Calculations on one H2O molecule in glassy SiO$_2$ of low density (at one cell's bottleneck, centred 3.02 Å from the nearest atom of the undisturbed glass, closest contact H to O 2.19 Å, at the transition state) with r2SCAN+rVV10 (remark: the glass is a bond-switching model; what the saddle joins is unconfirmed; a lower path may be missing; the top is approximate, as no saddle converged) yield a Bader charge of the molecule of -0.02 e, a longest bond length in the molecule of 0.967 Å, a largest displacement of an atom of the glass of 0.05 Å and a strain energy of the glass of 0.01 eV.
With r2SCAN+rVV10, we obtain for one NH3 molecule in low-k organosilicate glass (SiCOH) with a 2:3 CH3:Si ratio (Si$_{27}$C$_{18}$O$_{45}$H$_{54}$ supercell) (at one cell's bottleneck, centred 1.82 Å from the nearest atom of the undisturbed glass, closest contact H to H 2.22 Å, at the transition state) (remark: the glass is a bond-switching model) a Bader charge of the molecule of 0.01 e, a longest bond length in the molecule of 1.020 Å, a largest displacement of an atom of the glass of 1.19 Å and a strain energy of the glass of 0.16 eV.